Calculated properties

When a C atom (in C5HF6O2; bonded to H and 2 C, and to Ga of the surface) of reacted hexafluoroacetylacetone (enol) (split into C5HF6O2 (on Ga and O) and H (on O)) on pristine (010) facet of β-phase Ga₂O₃ (coverage 0.73 per nm²) is calculated with r2SCAN ΔSCF on r2SCAN+rVV10 geometries (remark: its lab check passed, but had no case like this; the surface is metastable, as it has a lower form; other products may be lower), the C 1s core-level binding energy (CLBE, from the surface's pre-adsorption vacuum level, aligned to one measured peak) is 290.44 eV.
When the gas-phase dissociative electron attachment e⁻ + WF5(OtBu) → WF5⁻ + OtBu is calculated with B2GP-PLYP-D3(BJ)//ωB97X-D3(BJ) (remark: not checked against measurements), the thermochemical onset at 0 K is 2.09 eV.
We ran PBE0-D3(BJ)/SMD//B3LYP-D4 on the aqueous cleavage of the Nb-N bond of NbO(OH)2-NHNbO(OH)2 (a cluster model of the oxidised surface of a nitride of Nb) by H3PO4 (3 further explicit waters, etchant at 1 mol/L, an alternative to the lowest path found, a path on which the metal first binds the new group) (remark: this method missed its lab check; the metal has fewer neighbors than in many solids, so may react far more easily than its film; the metal may hold too few waters; ωB97M-V's barriers on metals are below measured ones; forms with a further bridge, which can be much lower, were left out) and found that its largest free energy barrier at 25 °C measured from the reactants or any preceding minimum is 34.9 kJ mol⁻¹.
We ran r²SCAN on a freestanding [110]-oriented nanowire, 0.43 nm in diameter, of TaAs (I4₁md) (4 atoms per repeat, as Ta2As2) (remark: magnetic here, unlike the bulk, perhaps spuriously) and found that its maximum atomic magnetic moment is 0.87 μB, its minimum atomic magnetic moment m_min (negative when opposite to the largest moment) is -0.56 μB and its summed site magnetic moments Σm_i per 4-atom cell is 0.28 μB.
When the initial uptake of tricarbonyl(trimethylenemethane)ruthenium after the inhibitor acetylacetone (enol) (100 Pa; a full layer wherever it stays) on wurtzite CoO(0001) with 5.7 bridging OH per nm² (a model of cobalt's native oxide) versus amorphous SiO2 with 4.1 OH per nm² (precursor at 10 Pa) is calculated with transition-state theory on r2SCAN+rVV10 (no better than guessing on published processes) (remark: this method missed its lab check on sticking probabilities; first steps on ideal surfaces, not a film's selectivity; one patch of a glass that a learned potential made; the limits are for a further step that takes 1 s or no time; the reference surface relaxed to a lower form; the slab has a lower form; this approach missed its lab check on selectivity; uptake on oxidised Co is rough), the lower limit of log10 of the uptake rate on oxidized Co over that on SiO₂ at 250 °C is -15.0, the lower limit of log10 of the uptake rate on oxidized Co over that on SiO₂ at 350 °C is -12.4, the log10(rox-Co/r_SiO₂) upper bound (250 °C) is -13.5 and the log10(rox-Co/r_SiO₂) upper bound (350 °C) is -9.2.
When the reactant complex (RC) for the abstraction Zn(CH₃)₂(g) + CH₃(g) → Zn(CH₂)(CH₃)(g) + CH₄(g) (doublet) is calculated with ωB97M-V//ωB97X-D3(BJ) (remark: not checked against measurements), the H_rel (298 K, separated reactants as zero) is -7.3 kJ mol⁻¹.
When the gas-phase reaction Al(CH3CH(CH2)CH3)2(N(CH3)2) → AlH(CH3CH(CH2)CH3)(N(CH3)2) + CH3C(CH2)CH3 is calculated with transition-state theory on r2SCAN-D4//PBE0-D3(BJ) with Lindemann falloff (remark: the same calculation in ωB97M-V missed its lab check on main-group rates), the log10(k_uni/s⁻¹) at 300 °C, 100 Pa N₂ buffer gas is 2.4.
When perovskite BaTiO₃ with 1 substitutional Ba_Ti and 1 V_O in 8 formula units (lowest arrangement found, stress-free, space group Cm, pseudocubic axes a ≤ b ≤ c) is calculated with LDA (remark: the same calculation in r2SCAN+rVV10 missed its lab check; the cell is polar, so this may be a frozen ferroelectric's response; its symmetry isn't settled), the soft phonon frequency for polarization along a is 12 1/cm, the soft-mode frequency ωs in the b direction is 12 1/cm, the frequency of the soft mode polarized along c is 158 1/cm, the Δε_soft/ε_ion along a is 0.14, the soft-mode fraction of the ionic dielectric constant along b is 0.14 and the soft-mode dielectric strength normalised to the sum over all polar phonons (E ∥ c) is 0.17.
When a w-Al₀.₈₆Sc₀.₁₄N(0001) capacitor (Cu(111) electrodes, shorted, V = 0) (8 cation planes thick, ordered alloy with zigzag chains of the rarer cation, fcc Cu strained to fit the film, abrupt single-domain model) is calculated with r2SCAN+rVV10 (remark: this method missed its lab check; includes any change in the interface's bonding), the ΔΦB for electrons (P away from electrode − P toward electrode) is 0.10 eV, the change in electron barrier height on polarisation reversal (away from the electrode minus towards it, rescaled to a thick film) is 0.10 eV and the effective interfacial screening length is 0.004 angstrom.
We ran ωB97M-V//ωB97X-D3(BJ) on gas-phase negative ion formation via e⁻ + TaCl₂ → TaCl + Cl⁻ (remark: not checked against measurements; includes a large, rough spin-orbit shift; a ground state's spin is unsure) and found that its thermochemical onset at 0 K is 1.33 eV.
We ran rev-vdW-DF2 on Al(CH3CH(CH2)CH3)3 adsorbed on Al-terminated θ-CuAl2(001) precovered with 1.6 CH3CH(CH2)CH3 per nm² (1.83 nm² cell) (remark: this method missed its lab check on clean surfaces; the layer rearranges into a lower form than its reference; an adsorbed state may be short-lived; it may split as it lands) and found that its energy of adsorption (negative = exothermic) is -1.59 eV.
When the γ-line for a rigid shift of 1/2[11̄0] on the (110) plane of BP (F4̄3m) is calculated with r²SCAN (remark: not checked against measurements), the unstable stacking-fault energy, relaxed only along the normal is 4947 mJ/m², the position of the unstable stacking fault as a fraction of the slip vector (normal relaxation only) is 0.5 and the maximum restoring stress, relaxation along the plane normal only is 50.61 GPa.